crystal; case; functional; remark; shortest bond from adsorbate Si to surface Mo [Å]; shortest bond from adsorbate H to surface Mo [Å]; longest Si-H bond length within the adsorbate [Å]
SiH4 adsorbed on Mo(321) precovered with 3.0 (CH3)3CN per nm²; 1.67 nm² cell; rev-vdW-DF2; "the layer rearranges into a higher form than its reference, and a lower one may exist; an adsorbed state may be short-lived; it may split as it lands; the layer has a lower arrangement that the search missed; the search may have missed a lower arrangement of the layer"; 2.48; 1.81; 1.83